DFT results

Crystal; Space group; System; Theory; Remark; Surface energy [J/m2]
calcium niobium oxide CaNbO3; Pnma, no. 62; (001) surface plane, 10.9 Å thick; HSE06; doubtful: it includes the strain energy of another functional's geometry; 1.2
cobalt titanium germanide CoTi2Ge2; P4/mbm, no. 127; (100) surface plane, 12.1 Å thick; r²SCAN+rVV10; -; 2.1
TiCuGeSi(100) surface; P4/nmm, no. 129; 3.6 Å thick; PBEsol; -; 1.6
potassium zinc antimonide K4ZnSb2; R-3m, no. 166; (11-20) surface plane, 5.9 Å thick; r²SCAN; -; 0.2
Y2C (yttrium hypocarbide); Fd-3m, no. 227; (001) surface plane, 12.8 Å thick; r²SCAN+SOC; -; 0.9
TiNi4Al5 intermetallic; P4/mmm, no. 123; (110) surface plane, 4.0 Å thick; PBEsol; -; 1.8
K2NaTiOF5; I4mm; (100) surface, 5.9 Å film; PBEsol; -; 0.4
CdHg2SeTe2(100) surface; Imm2, no. 44; 9.0 Å thick; HISS+SOC; doubtful: it includes the strain energy of another functional's geometry; 0.2
orthorhombic nickel monosilicide(001) surface; Pnma, no. 62; 8.3 Å thick; PBEsol; -; 2.1
Mg2LaZn2 intermetallic; I4/mmm, no. 139; (100) surface plane, 6.5 Å thick; LDA; doubtful: it includes the strain energy of another functional's geometry; 1.0
NbWMo intermetallic; I4mm, no. 107; (100) surface plane, 11.1 Å thick; r²SCAN+SOC; -; 3.6
MoRuNi intermetallic; P21/m, no. 11; (010) surface plane, 8.4 Å thick; r²SCAN; -; 2.6